- amorphous Si₃N₄ with 4.3 NH₂ and 4.3 NH per 100 Å² of surface, reaction N-H* + hexyne → N-(hexyne·H)* (hexyne = 3-hexyne), in-plane cell area 1.16 nm², pressure of the gas 10 Pa: transition-state theory on optB88-vdW//r²SCAN+rVV10 (remark: r2SCAN+rVV10 missed its lab check on sticking probabilities; its edge-sharing tetrahedra may be unusually reactive; one patch of a glass that a learned potential made; the slab has a lower form) common logarithm of the net per-site reaction rate in s⁻¹ at 150 °C, competition from other reactions ignored -14.1, common logarithm of the net per-site reaction rate in s⁻¹ at 250 °C, competition from other reactions ignored -11.7, common logarithm of the net per-site reaction rate in s⁻¹ at 350 °C, competition from other reactions ignored -10.1, common logarithm of the net per-site reaction rate in s⁻¹ at 450 °C, competition from other reactions ignored -8.9
- a-SiO₂ (4.1 OH/nm²), reaction O-H* + HfCp(NMe2)3 → O-Hf(C5H5)(NMe2)2* + HNMe2 (HfCp(NMe2)3 = (cyclopentadienyl)tris(dimethylamido)hafnium) at a full inhibitor layer of benzotriazole (bound by benzotriazole + OH* → C6H4N3* + H2O; 2.1 per nm²), in-plane cell area 1.45 nm², pressure of the gas 10 Pa: transition-state theory on optB88-vdW//r²SCAN+rVV10 (remark: not checked against measurements; from a constrained structure, not a true saddle; one patch of a glass that a learned potential made; the slab has a lower form; the top may be a constrained point on the way into the layer; with estimated vibrations) common logarithm of the net per-site reaction rate in s⁻¹ at 150 °C, competition from other reactions ignored 4.1, common logarithm of the net per-site reaction rate in s⁻¹ at 250 °C, competition from other reactions ignored 3.9, common logarithm of the net per-site reaction rate in s⁻¹ at 350 °C, competition from other reactions ignored 3.1
- a-Al₂O₃ (7.2 OH/nm²), reaction O-H* + BuCN → O-(BuCN·H)* (BuCN = pentanenitrile), in-plane cell area 1.11 nm², pressure of the gas 10 Pa: transition-state theory on optB88-vdW//r²SCAN+rVV10 (remark: r2SCAN+rVV10 missed its lab check on sticking probabilities; a higher saddle may lie on the way; one patch of a glass that a learned potential made; the product can fall back, so it assumes a further step that takes 1 s; the slab has a lower form) common logarithm of the net per-site reaction rate in s⁻¹ at 150 °C, competition from other reactions ignored -7.4, common logarithm of the net per-site reaction rate in s⁻¹ at 250 °C, competition from other reactions ignored -8.2, common logarithm of the net per-site reaction rate in s⁻¹ at 350 °C, competition from other reactions ignored -9.2, common logarithm of the net per-site reaction rate in s⁻¹ at 450 °C, competition from other reactions ignored -9.9
- a-HfO₂ (6.7 OH/nm²), reaction SiMe3(NEt2) → SiMe3* + NEt2* (SiMe3(NEt2) = (diethylamino)trimethylsilane), in-plane cell area 1.19 nm², pressure of the gas 10 Pa: transition-state theory on ωB97M-V//r²SCAN+rVV10 (remark: r2SCAN+rVV10 missed its lab check on sticking probabilities; a product has no bond to the surface, and might desorb; one patch of a glass that a learned potential made; the product can fall back, so it assumes a further step that takes 1 s; with estimated vibrations) common logarithm of the net per-site reaction rate in s⁻¹ at 150 °C, competition from other reactions ignored -11.8, common logarithm of the net per-site reaction rate in s⁻¹ at 250 °C, competition from other reactions ignored -12.8, common logarithm of the net per-site reaction rate in s⁻¹ at 350 °C, competition from other reactions ignored -13.5, common logarithm of the net per-site reaction rate in s⁻¹ at 450 °C, competition from other reactions ignored -14.0
- clean Ru(0001), reaction HfCp2Cl2 → Hf(C5H5)2Cl* + Cl* (HfCp2Cl2 = dichlorobis(cyclopentadienyl)hafnium), in-plane cell area 1.01 nm², pressure of the gas 10 Pa: transition-state theory on r²SCAN+rVV10 (remark: this method missed its lab check on sticking probabilities; a higher saddle may lie on the way; other bonds change too) common logarithm of the net per-site reaction rate in s⁻¹ at 150 °C, competition from other reactions ignored 4.1, common logarithm of the net per-site reaction rate in s⁻¹ at 250 °C, competition from other reactions ignored 4.1, common logarithm of the net per-site reaction rate in s⁻¹ at 350 °C, competition from other reactions ignored 4.0, common logarithm of the net per-site reaction rate in s⁻¹ at 450 °C, competition from other reactions ignored 3.8
- bare W(110), reaction [C3H7O]* + Mo(CO)6 → [C3H7O]Mo(CO)5* + CO at a full inhibitor layer of isopropanol (bound by iPrOH → C3H7O* + ½ H2; 4.0 per nm²), 1.48 nm² cell, gas at 10 Pa: transition-state theory on rev-vdW-DF2//r²SCAN+rVV10 (remark: not checked against measurements; from a constrained structure, not a true saddle; the top may be a constrained point on the way into the layer; with estimated vibrations) common logarithm of the net per-site reaction rate in s⁻¹ at 150 °C, competition from other reactions ignored -22.3, common logarithm of the net per-site reaction rate in s⁻¹ at 250 °C, competition from other reactions ignored -18.5, common logarithm of the net per-site reaction rate in s⁻¹ at 350 °C, competition from other reactions ignored -15.8
- clean Cu(111), reaction [C6H13S]* + HfCp(NMe2)3 → NMe2* + [C6H13S]Hf(C5H5)(NMe2)2 (HfCp(NMe2)3 = (cyclopentadienyl)tris(dimethylamido)hafnium) at a full inhibitor layer of hexanethiol (bound by HexSH → C6H13S* + ½ H2; 6.1 per nm²), in-plane cell area 1.48 nm², pressure of the gas 10 Pa: transition-state theory on optB88-vdW//r²SCAN+rVV10 (remark: not checked against measurements; a structure isn't fully relaxed; a surface atom is drawn up, over an unknown barrier; from a constrained structure, not a true saddle; the final products' energy is unknown; with estimated vibrations) common logarithm of the net per-site reaction rate in s⁻¹ at 150 °C, competition from other reactions ignored -31.7, common logarithm of the net per-site reaction rate in s⁻¹ at 250 °C, competition from other reactions ignored -26.1, common logarithm of the net per-site reaction rate in s⁻¹ at 350 °C, competition from other reactions ignored -22.3